Computed values

PBEsol run on PbGeO3 (C2/m), (001) surface, 6.7 Å film finished: conduction band minimum below the vacuum level = 3.93 eV
revTPSS run on o-HfO₂(100) surface (Pca2₁, No. 29), t_film = 10.4 Å finished: conduction band minimum below the vacuum level = 2.78 eV; vs measured: HfO2 (phase not stated): electron affinity = 2.5 eV